* CoFeF<sub>6</sub> in R-3, No. 148: WC net spin moment 0.12 Bohr magnetons per atom
* ordered Ta<sub>0.375</sub>Nb<sub>0.625</sub>N in P-6m2, No. 187, P-6m2 order with 19% unlike pairs: DFT (PBEsol) density of electronic states g(E) within roughly 0.4 eV on either side of the Fermi level 0.130 states/eV per atom, energy relative to the P3m1 ordering -0.565 meV/atom
* In<sub>5</sub>Te<sub>6</sub> in C2/m, No. 12: hybrid DFT (HSE06) density of electronic states g(E) within roughly 0.4 eV on either side of the Fermi level 0.264 states/eV per atom
* In7GaSe5S3 in P3m1, at 3 GPa: HSE06+D3 lattice parameter a 3.853 Å, unit cell dimension c 32.01 Å, mass density 5.506 g cm⁻³, mean NN distance 2.544 Å, min. Se–1NN distance 2.588 Å, longest Se bond length in the first coordination shell 2.590 Å
* CaMnF6 in P312: r²SCAN+SOC net spin moment 0.37 Bohr magnetons per atom
* MnGe (manganese monogermanide) in P2<sub>1</sub>3, No. 198, +2% biaxial strain in the (111) plane: DFT (PBEsol) average volume per atom 13.1 Å3/atom
* BiF<sub>3</sub> (bismuth fluoride) in P6<sub>3</sub>/mmc, No. 194, at 10 GPa: BEEF-vdW energy at which optical absorption first reaches 10 per micrometre 5.752 eV, reflectance (589 nm) 11.05 %, real part of the complex refractive index at 589 nm 1.996, 589 nm extinction coefficient 0.000, real part of the complex refractive index at 193 nm 2.821, 193 nm extinction coefficient 1.137 [measured: BiF3 (cubic, Fm-3m) at ambient pressure: refractive index = 1.74 (at 589 nm)]
* Zr<sub>2</sub>HfS<sub>3</sub>Se<sub>3</sub> in Cm, No. 8, +1.6% biaxial strain in the (001) plane: r²SCAN+D3(BJ) longest Zr bond length in the first coordination shell 2.706 Å, strain perpendicular to the (001) plane -0.758 %
* Co<sub>6</sub>Hf<sub>2</sub>B in Fm-3m, No. 225: SCAN net spin moment 0.32 Bohr magnetons per atom
* Nb<sub>11</sub>Ti in Cmmm, No. 65, -2% uniaxial strain along [100]: DFT (PBEsol) (remark: doubtful: the k-mesh, or the interpolation on it, may be too coarse) E<sub>strain</sub> 1.727 meV/atom, stress along the uniaxial loading direction (positive for tension) -0.879 GPa
* NiAgCu5 in R3m, -1% biaxial strain in the (0001) plane: DFT (PBEsol) density of electronic states g(E) within roughly 0.2 eV on either side of the Fermi level 0.436 states/eV per atom, E<sub>strain</sub> 2.305 meV/atom, average of the two in-plane principal stresses (tension taken as positive) -3.345 GPa
* MoCa<sub>3</sub>O<sub>6</sub> in C2/m, No. 12: DFT (PBEsol) electron band mass 1.13 m_e
* VS<sub>2</sub> (vanadium(IV) sulfide) in P6<sub>3</sub>/mmc, No. 194, on the lattice of NbS2: rev-vdW-DF2 density of electronic states g(E) within roughly 0.4 eV on either side of the Fermi level 0.633 states/eV per atom, spin polarization ratio near the Fermi energy 4.89 %, highest spin magnetic moment among all atomic sites 0.845 Bohr magnetons
* TiRh in P4/mmm, +3% shear strain between [100] and [001]: DFT (r2SCAN) density of electronic states g(E) within roughly 0.2 eV on either side of the Fermi level 1.155 states/eV per atom, average v<sub>F</sub> 3.600 10⁵ m/s, E<sub>strain</sub> 1.820 meV/atom, shear stress τ 1.456 GPa
* MgNdPO in R-3m, No. 166: DFT (PBEsol) ΔE<sub>f</sub> -1.98 eV atom⁻¹
* NbTlNa<sub>2</sub>O<sub>4</sub> in I-42m, No. 121, +1% biaxial strain in the (110) plane: DFT (r2SCAN) directionally averaged hole effective mass (harmonic mean) 2.213 m_e, E<sub>strain</sub> 0.378 meV/atom, average of the two in-plane principal stresses (tension taken as positive) 0.481 GPa
* LiCuPdLa in R3m, No. 160: hybrid DFT (HSE06) average volume per atom 20.5 Å3/atom
* ZnCa<sub>2</sub>SeO<sub>6</sub> in R-3, No. 148: DFT-LDA (remark: doubtful: it includes the strain energy of another functional's geometry) ΔE<sub>f</sub> -2.16 eV atom⁻¹
* Ga<sub>2</sub>NSb in P3m1, No. 156, at 15 GPa: DFT (r2SCAN) mass density 7.151 g cm⁻³, mean NN distance 2.081 Å, min. N–1NN distance 1.879 Å, longest N bond length in the first coordination shell 1.935 Å, relative volume change -16.29 %
* Rb2BaZn2S4 in C2/m: DFT (PBEsol) (remark: doubtful) directionally averaged hole effective mass (harmonic mean) 1.056 m_e
* Sn<sub>2</sub>Al<sub>2</sub>AgLiSe<sub>8</sub> in Imm2, No. 44: hybrid DFT (HSE06) theoretical minimum direct energy gap 0.893 eV, median energy of optical transitions 5.351 eV
* Pb<sub>2</sub>GeSe<sub>4</sub> in P2<sub>1</sub>/m, No. 11: WC (remark: doubtful) directionally averaged hole effective mass (harmonic mean) 0.545 m_e
* MnWB in P4/mbm: hybrid DFT (HSE06) (remark: doubtful) single-crystal elastic constant C44 98.67 GPa, highest spin magnetic moment among all atomic sites 4.014 Bohr magnetons, ν (Hill average) 0.196, longitudinal sound velocity v<sub>l</sub> (polycrystalline) 5.766 km/s, polycrystalline transverse sound velocity 3.544 km/s, θ<sub>D</sub>^el 505.7 K
* Pd5Al in Pmmn: DFT (PBEsol) θ<sub>D</sub>^el 301.4 K